Simulation summary

We ran transition-state theory on rev-vdW-DF2//r2SCAN+rVV10 on the reaction O-AlCl2* + H2 → O-AlHCl* + HCl (co-reactant's ligand exchange; following O-H* + AlCl3 → O-AlCl2* + HCl; the grafted Al is bonded to one O and one OH of the surface) on low-cristobalite SiO2(101) carrying 4.9 single (Q³) SiOH groups per 100 Å² (cell area 1.63 nm²) (remark: r2SCAN+rVV10 missed its lab check on barriers) and found that its log10 of the rate of crossing the barrier in s⁻¹ (from the gas at 1 Torr, per free site, 100 °C) is -20.0, its log10 of the rate of crossing the barrier in s⁻¹ (from the gas at 1 Torr, per free site, 200 °C) is -15.0, its log10 of the rate of crossing the barrier in s⁻¹ (from the gas at 1 Torr, per free site, 300 °C) is -11.8 and its log10 of the rate of crossing the barrier in s⁻¹ (from the gas at 1 Torr, per free site, 400 °C) is -9.6.